silver tungsten selenide (Ag₂WSe₄) (I4̄2m) was studied in rev-vdW-DF2, where its volume equals 26.7 Å³/atom.
Within r²SCAN, rubidium strontium bismuth oxide (RbSrBiO₃) (P3̄m1) is found to have an electronic permittivity by r2SCAN of 3.56.
scandium molybdenum boride (ScMo₃B₄) (Pmm2) was studied in r²SCAN, where its density equals 7.24 g/cm³, its cohesive energy equals 6.31 eV/atom and its states at Fermi level equals 0.252 per eV per atom.
thorium molybdenum silicide (ThMoSi) (P4/nmm) was studied in r2SCAN+rVV10, where its computed band gap equals 0.00 eV.
magnesium cadmium arsenide (MgCdAs) (F4̄3m) was studied in GGA-PBEsol, where its computed band gap equals 0.00 eV.
Sn₂Sb₁₂P₇ (P3̄) was studied in r²SCAN, where its share of sunlight that a flat surface absorbs equals 34 %, its plasmonic quality −ε1/ε2 at 633 nm equals 0.25, its reflectance at 633 nm equals 65 %, its transmittance of daylight through a film 10 nm thick equals 15 %, its contrast of the reflectance between polarisations at 633 nm equals 4 points and its ratio of the second-greatest to the greatest of the three principal plasma energies equals 1.
lithium yttrium carbide (LiYC) (P6̄m2) was studied in HSE, where its net moment equals 0.00 μB/atom.
K2Nb2Si3O12 (P213) was studied in GGA-PBEsol, where its energy of formation equals -2.73 eV/atom.
Within r2SCAN+rVV10, barium lead sulfide (BaPbS₂) (R3̄m) is found to have a net moment of 0.00 μB/atom.
Sb₂TeS₂ (P2₁/c) was studied in r²SCAN, where its electronic permittivity by r2SCAN equals 10.95.
NaAsTe₂ (C2) was studied in r2SCAN+rVV10, where its density equals 4.88 g/cm³, its energy above competing phases equals 26 meV/atom and its cohesive energy equals 2.72 eV/atom.
Within GGA-PBEsol, yttrium thorium phosphide (YThP₂) (R3̄m) is found to have a rise of pressure for each kelvin at fixed volume and 300 K by PBEsol of 2.32 MPa/K and an absolute value of the change of pressure for each kelvin at fixed volume and 300 K by PBEsol of 2.32 MPa/K.